Simulation summary

WZn (P2₁/m) by r2SCAN-L (remark: doubtful: it includes the strain energy of another functional's geometry) → energy of formation 0.2 eV/atom
AuS (C2/m), -1.5% biaxial strain in the (100) plane by HSE06+D3 → computed band gap 1.4 eV
MgHgZn₂Te₄ (P4̄m2) by PBEsol → bulk modulus 44 GPa
hexagonal WC, +2.4% uniaxial strain along [0001] by LDA → computed band gap 0.0 eV; vs measured: unstrained WC (P-6m2): band gap 0 eV (a metal, no gap)
HfTa₂S₅Se (P3m1) by HSE06+D3(BJ) → computed band gap 0.0 eV
GaAl₂P₃ (Imm2), +1% uniaxial strain along [100] by HSE06 → computed smallest direct gap 2.669 eV
CsO₃Br (R3m) by HSE06 → volume 21 Å³/atom
MgHfZn (P4/nmm) by HSE06 → volume 20 Å³/atom
YCuSe₂ (Pnma) by r²SCAN → mean electron mass 0.68 m_e
Ni₃CuAl₂ (P4/mmm) by MACE-MPA-0 (machine-learned potential) → bulk modulus 162 GPa
Ra₄SbP₃H₄ (R3m) by r²SCAN → lowest optical phonon at the zone centre (negative if imaginary) 37.67 cm⁻¹
ZnZrO₃ (R3̄) by PBEsol → volume 12 Å³/atom